{"formula": "antiperovskite Sc3InN", "sg": "Pm-3m", "xc": "HSE", "formation energy [eV per atom]": -1.2}
{"formula": "CaTiF5", "sg": "C2/c", "xc": "r2SCAN+rVV10", "formation energy [eV per atom]": -3.9}
{"formula": "InZn2AgO4", "sg": "I-42m", "xc": "r2SCAN+D4", "formation energy [eV per atom]": -1.3}
{"formula": "Cu2CdGeS2Te2", "sg": "Fmm2", "xc": "HSE", "formation energy [eV per atom]": -0.4}
{"formula": "Mo2Nb2SSe7", "sg": "P3m1", "xc": "GGA-PBEsol", "remark": "doubtful: it includes the strain energy of another functional's geometry", "formation energy [eV per atom]": -0.8}
{"formula": "MnCsAs", "sg": "P4/nmm", "xc": "rVV10", "remark": "not the ground state", "formation energy [eV per atom]": -0.3}
{"formula": "AlInS3", "sg": "Cc", "xc": "DFT-LDA", "formation energy [eV per atom]": -0.9}
{"formula": "ScAlO3", "sg": "P21/m", "xc": "r2SCAN+rVV10", "formation energy [eV per atom]": -3.5}